Simulation summary

## CuC4N2H4Cl2 (C2/m)
r²SCAN+D3(BJ) results
remark: without LO-TO splitting
maximum zone-center phonon frequency (no LO-TO splitting): 3240 cm^-1

## CsPbGaCl6 (P312, no. 149)
r2SCAN results
remark: without LO-TO splitting
maximum zone-center phonon frequency (no LO-TO splitting): 273 cm^-1

## CsRbLi2I4 (Imm2), +2% biaxial strain in the (100) plane
r2SCAN results
remark: without LO-TO splitting
maximum zone-center phonon frequency (no LO-TO splitting): 315 cm^-1

## NaSc2BiO6 (R3, no. 146)
PBEsol results
remark: without LO-TO splitting
maximum zone-center phonon frequency (no LO-TO splitting): 647 cm^-1

## Lu3CuO6 (P-1, no. 2)
r²SCAN+D4 results
remark: without LO-TO splitting
maximum zone-center phonon frequency (no LO-TO splitting): 654 cm^-1

## CuTlI4 (I-4, no. 82)
PBEsol results
remark: without LO-TO splitting
maximum zone-center phonon frequency (no LO-TO splitting): 152 cm^-1

## Yb4Sb2O (I4/mmm, no. 139), fixed Eu4Sb2O cell
MACE-MPA-0 (machine-learned potential) results
remark: without LO-TO splitting
maximum zone-center phonon frequency (no LO-TO splitting): 232 cm^-1

## Zn5S2SeTe2 (Cm)
HSE06 results
remark: without LO-TO splitting
maximum zone-center phonon frequency (no LO-TO splitting): 304 cm^-1

## AlSc2In (P4/mmm, no. 123)
PET-OMat-S (machine-learned potential) results
remark: without LO-TO splitting
maximum zone-center phonon frequency (no LO-TO splitting): 252 cm^-1

## SrV2O6 (C2/m, no. 12), at 2 gigapascals
PBEsol results
remark: without LO-TO splitting
maximum zone-center phonon frequency (no LO-TO splitting): 905 cm^-1

## RbK2ReO4 (I-4, no. 82), at 15 gigapascals
PBEsol results
remark: without LO-TO splitting
maximum zone-center phonon frequency (no LO-TO splitting): 912 cm^-1

## MgHfAu2 (Fm-3m, no. 225), fixed MgHfPd2 cell
SevenNet-0 (machine-learned potential) results
remark: without LO-TO splitting
maximum zone-center phonon frequency (no LO-TO splitting): 228 cm^-1

## YAlCO (P63mc, no. 186)
MACE-MPA-0+D3(BJ) (machine-learned potential) results
remark: without LO-TO splitting
maximum zone-center phonon frequency (no LO-TO splitting): 677 cm^-1

## cubic double perovskite Ba2ScTaO6
PBEsol results
remark: without LO-TO splitting
maximum zone-center phonon frequency (no LO-TO splitting): 809 cm^-1

## Ta3Cr (P4/mmm, no. 123)
r2SCAN results
remark: without LO-TO splitting
maximum zone-center phonon frequency (no LO-TO splitting): 259 cm^-1

## WPt3 (Pm-3m, no. 221)
EAM (force field) results
remark: without LO-TO splitting
maximum zone-center phonon frequency (no LO-TO splitting): 154 cm^-1